Calculated properties

4H-SiC [P63mc], As on Si's site next to a vacancy of Si | hybrid DFT (HSE06) (remark: As_Si–v_Si can rearrange into a lower defect; v_Si(-4) may not be converged; v_Si can rearrange into a lower defect) | binding energy Eb (As(Si)^+1 + V(Si)^-4 ⇌ (As(Si)-V(Si))^-3, positive = bound): 1.84 eV
hexagonal lanthana, pair made of a F substitutional on O and a La-site vacancy (FO–VLa) | hybrid DFT (HSE06) (remark: F_O–v_La can rearrange into a lower defect) | binding energy Eb (F(O)^+1 + V(La)^-3 ⇌ (F(O)-V(La))^-2, positive = bound): 0.62 eV | binding energy Eb (F(O)^-1 + V(La)^-3 ⇌ (F(O)-V(La))^-4, positive = bound): 0.19 eV
monoclinic hafnia, pair made of a Ca substitutional on Hf and a Si substitutional on Hf (CaHf–SiHf) | hybrid DFT (HSE06) (remark: the host may rearrange around Ca_Hf–Si_Hf(0); the host may rearrange around Ca_Hf(0)) | binding energy Eb (neutral pair from neutral constituents, positive = bound): 1.41 eV
monoclinic ZrO2 [P21/c], Ca on Zr's site next to Si on Zr's site | DFT (r2SCAN) (remark: the host may rearrange around Ca_Zr–Si_Zr(0); the host may rearrange around Ca_Zr(0)) | binding energy Eb (Ca(Zr)^0 + Si(Zr)^0 ⇌ (Ca(Zr)-Si(Zr))^0, positive = bound): 1.26 eV
InGaZnO4 [P2/m], N on O's site next to Zn on Ga's site, an ordered alloy | PBE0 (remark: N_O–Zn_Ga(+3) may not be converged; N_O(+4) may not be converged) | binding energy Eb (N(O)^+4 + Zn(Ga)^-1 ⇌ (N(O)-Zn(Ga))^+3, positive = bound): 1.74 eV
diamond cubic Si [Fd-3m], P on Si's site next to S on Si's site | DFT (r2SCAN) | binding energy Eb (P(Si)^+1 + S(Si)^0 ⇌ (P(Si)-S(Si))^+1, positive = bound): 1.05 eV
CuAu-I ordered InGaAs2 [P-4m2], Zn on Ga's site next to a vacancy of Ga, an ordered alloy | hybrid DFT (HSE06) (remark: Zn_Ga–v_Ga(-2) is lower with its parts further apart; the host may rearrange around Zn_Ga–v_Ga(-2); Zn_Ga–v_Ga can rearrange into a lower defect; v_Ga can rearrange into a lower defect) | binding energy Eb (Zn(Ga)^-1 + V(Ga)^-1 ⇌ (Zn(Ga)-V(Ga))^-2, positive = bound): -0.06 eV
gallium arsenide, pair made of a S substitutional on As and a Sn substitutional on Ga (SAs–SnGa) | DFT (r2SCAN) | binding energy Eb (S(As)^+1 + Sn(Ga)^+1 ⇌ (S(As)-Sn(Ga))^+2, positive = bound): -0.45 eV
bixbyite In2O3 [Ia-3], F on O's site next to Hf on In's site | PBE0 | binding energy Eb (F(O)^+1 + Hf(In)^+1 ⇌ (F(O)-Hf(In))^+2, positive = bound): -0.49 eV
α-quartz silica [P3_221, #154], pair made of a Hf substitutional on Si and an O-site vacancy (HfSi–VO) | hybrid DFT (HSE06) | binding energy Eb (Fermi energy at mid-gap, positive = bound): 0.06 eV | binding energy Eb (Fermi energy at the conduction band edge, positive = bound): 0.74 eV | binding energy Eb (neutral pair from neutral constituents, positive = bound): 0.06 eV
C [Fd-3m], B on C's site next to a vacancy of C | hybrid DFT (HSE06) | binding energy Eb (B(C)^-1 + V(C)^+2 ⇌ (B(C)-V(C))^+1, positive = bound): 3.07 eV | binding energy Eb (B(C)^-1 + V(C)^+1 ⇌ (B(C)-V(C))^0, positive = bound): 2.49 eV | binding energy Eb (B(C)^-1 + V(C)^0 ⇌ (B(C)-V(C))^-1, positive = bound): 1.40 eV | binding energy Eb (B(C)^-1 + V(C)^-1 ⇌ (B(C)-V(C))^-2, positive = bound): -0.66 eV
HZO [Pc, #7], pair made of an Al substitutional on Hf and an O-site vacancy (AlHf–VO), alloy in an ordered configuration | PBE0 | binding energy Eb (Al(Hf)^0 + V(O)^+2 ⇌ (Al(Hf)-V(O))^+2, positive = bound): 0.73 eV | binding energy Eb (Al(Hf)^-1 + V(O)^+2 ⇌ (Al(Hf)-V(O))^+1, positive = bound): 1.24 eV | binding energy Eb (Al(Hf)^-1 + V(O)^+1 ⇌ (Al(Hf)-V(O))^0, positive = bound): 0.81 eV | binding energy Eb (Al(Hf)^-1 + V(O)^0 ⇌ (Al(Hf)-V(O))^-1, positive = bound): 0.36 eV | binding energy Eb (Al(Hf)^-1 + V(O)^-2 ⇌ (Al(Hf)-V(O))^-3, positive = bound): -0.25 eV
germanium, pair made of As at a substitutional site and As at a substitutional site (AsGe–AsGe) | DFT (r2SCAN) | binding energy Eb (As(Ge)^+1 + As(Ge)^+1 ⇌ (As(Ge)-As(Ge))^+2, positive = bound): -0.53 eV
aluminum nitride, pair made of a Ga substitutional on Al and a Mg substitutional on Al (GaAl–MgAl) | hybrid DFT (HSE06) | binding energy Eb (Fermi energy at the valence band edge, positive = bound): 0.02 eV | binding energy Eb (Fermi energy at mid-gap, positive = bound): -0.02 eV | binding energy Eb (Fermi energy at the conduction band edge, positive = bound): -0.02 eV | binding energy Eb (neutral pair from neutral constituents, positive = bound): 0.02 eV
2H-molybdenum disulphide, pair made of a Mo-site vacancy and an interstitial H atom (V(Mo)–H(i)) | hybrid DFT (HSE06) (remark: v_Mo–H_i(-3) may not be converged) | binding energy Eb (V(Mo)^-2 + H(i)^-1 ⇌ (V(Mo)-H(i))^-3, positive = bound): 1.91 eV
β-gallium(III) oxide, pair made of a Be substitutional on Ga and a Li substitutional on Ga (BeGa–LiGa) | hybrid DFT (HSE06) (remark: the host may rearrange around Be_Ga–Li_Ga(+2)) | binding energy Eb (Fermi level at the host's own trapped hole's level, positive = bound): 0.58 eV
anatase (titanium dioxide), pair made of an O-site vacancy and an O-site vacancy (VO–VO) | DFT (r2SCAN) | binding energy Eb (V(O)^+2 + V(O)^+2 ⇌ (V(O)-V(O))^+4, positive = bound): -0.14 eV
HfSiO4 [I41/amd], Al on Si's site next to Al on Si's site | hybrid DFT (HSE06) (remark: the host may rearrange around Al_Si–Al_Si(+2)) | binding energy Eb (Fermi energy at the valence band edge, positive = bound): 0.91 eV
gallium nitride, pair made of a Li substitutional on Ga and a Sc substitutional on Ga (LiGa–ScGa) | hybrid DFT (HSE06) | binding energy Eb (Li(Ga)^+1 + Sc(Ga)^0 ⇌ (Li(Ga)-Sc(Ga))^+1, positive = bound): 0.07 eV | binding energy Eb (Li(Ga)^0 + Sc(Ga)^0 ⇌ (Li(Ga)-Sc(Ga))^0, positive = bound): 0.07 eV | binding energy Eb (Li(Ga)^-1 + Sc(Ga)^0 ⇌ (Li(Ga)-Sc(Ga))^-1, positive = bound): 0.06 eV | binding energy Eb (Li(Ga)^-2 + Sc(Ga)^0 ⇌ (Li(Ga)-Sc(Ga))^-2, positive = bound): 0.10 eV
hexagonal boron nitride, pair made of a Mg substitutional on B and N on the B site (MgB–NB) | hybrid DFT (HSE06) (remark: N_B(+2) may not be converged) | binding energy Eb (Fermi energy at the valence band edge, positive = bound): 1.12 eV
magnesium oxide, pair made of a Li substitutional on Mg and a Li substitutional on Mg (LiMg–LiMg) | DFT (r2SCAN) | binding energy Eb (Li(Mg)^-1 + Li(Mg)^-1 ⇌ (Li(Mg)-Li(Mg))^-2, positive = bound): -0.49 eV
alpha-Al2O3 [R-3c], La on Al's site next to a vacancy of Al | DFT (r2SCAN) (remark: La_Al–v_Al(-3) may not be converged; La_Al–v_Al can rearrange into a lower defect; v_Al can rearrange into a lower defect) | binding energy Eb (La(Al)^0 + V(Al)^-3 ⇌ (La(Al)-V(Al))^-3, positive = bound): 0.74 eV
ZrSiO4 [I41/amd], La on Zr's site next to P on Si's site | DFT (r2SCAN) | binding energy Eb (La(Zr)^0 + P(Si)^+1 ⇌ (La(Zr)-P(Si))^+1, positive = bound): 0.25 eV | binding energy Eb (La(Zr)^-1 + P(Si)^+1 ⇌ (La(Zr)-P(Si))^0, positive = bound): 0.48 eV | binding energy Eb (La(Zr)^-1 + P(Si)^-1 ⇌ (La(Zr)-P(Si))^-2, positive = bound): 0.10 eV
CaF2 [Fm-3m], La on Ca's site next to interstitial F | hybrid DFT (HSE06) (remark: the host may rearrange around F_i(+1)) | binding energy Eb (Fermi level at the host's own trapped hole's level, positive = bound): -0.24 eV